Calculated properties

With optB88-vdW//r2SCAN+rVV10, we obtain for the reaction O-H* + Ru(EtCp)2 → O-Ru(EtCp)* + EtCpH (Ru(EtCp)2 = bis(ethylcyclopentadienyl)ruthenium) at a full inhibitor layer of hexamethyldisilazane (bound by SiMe3(NHSiMe3) + H* → SiC3H9* + SiC3H11N; 2.8 per nm²), less one molecule per cell, on amorphous SiO2 with 4.1 OH per 100 Å² of surface (1.45 nm² periodic slab model) (remark: not checked against measurements; one patch of a glass that a learned potential made; the slab has a lower form) a ΔE‡ relative to the separated reactants of 1.20 eV, a ΔE‡ (from the adsorbed state) of 2.20 eV, a ΔE, separated reactants → adsorbed products of 0.39 eV and a reaction energy from the separated reactants to the separated products of 1.69 eV.